Calculated properties

Crystal  Symmetry  Theory  Shear modulus [GPa]  Young's modulus [GPa]  measured
Ta3Au2C2  R-3m  r2SCAN  99  259  -
Ga3Cu2Co12Fe15  P-4m2  r2SCAN  96  244  -
Mg4SbTe2Br  I-42m  r2SCAN+rVV10  10  27  -
Ga7Ru8V7  Cmmm  LDA  102  264  -
Al8IrNi8Si2  R-3m  PBEsol  78  203  -
Ca15Ge7Si2O32  P1  r2SCAN  46  117  -
BiAg2Y5  I4/mcm  r2SCAN  22  59  -
Cu2Ti2Sc2C3  P-3m1  r2SCAN  74  188  -
NaHf3N4  R-3m  PBEsol  107  263  -
Co2Zr16As17  P-3m1  r2SCAN  69  176  -
InPO4  Pnma  r2SCAN  39  87  -
Ni2ZrHf2  C2/m  r2SCAN  41  112  -
ordered CdTe0.0625S0.9375  Im-3m  r2SCAN+rVV10  39  102  -
MoVC  Pca21  r2SCAN  153  389  -
Ag4CdO5  I4/m  r2SCAN  13  39  -
Ta2TiSi6  Cmcm  r2SCAN+rVV10  93  233  -
Ta2Sc7N7  I4/mmm  r2SCAN  134  330  -
Ni2ZrTm2  C2/m  r2SCAN  28  73  -
ZnBeP4  P21/c  r2SCAN  57  139  -
La9C48O8  P-3m1  r2SCAN  79  194  -
Fe2Ca3Si3O12  Ia-3d  r2SCAN+U+rVV10  89  226  shear modulus = 90 GPa (andradite, garnet, single crystal, 298 K, 96 mol% andradite)
TiCu2Te4  P-3m1  r2SCAN+D4  14  35  -
PdV2F12  R-3  r2SCAN+U+rVV10  14  36  -
BaY4Ga5  Cmcm  r2SCAN+rVV10  29  69  -